Formula; Space group; Functional; Remark; Calculated band gap [eV]
hexagonal Nd3Ga3Ge2O10S3; P-62c, no. 190; r2SCAN0; 4f levels left out; 5.76